DFT results

r2SCAN+rVV10 predicts that monoclinic TlBiIn2Br6 (thallium bismuth indium bromide) [P21/c, No. 14] has a nearest neighbours (Bi–Br) of 2.86 Å, a nearest neighbours (In–Br) of 3.13 Å and a nearest neighbours (Tl–Br) of 3.24 Å.
r2SCAN+rVV10 gives triclinic C12H14N2O10U [P-1, No. 2] a shear modulus of 6.3 GPa, a Young's modulus of 16.2 GPa, a Poisson ratio of 0.29, a density of 2.36 g/cm³, a hydrostatic bulk modulus of 12.6 GPa and a universal anisotropy index of 1.8.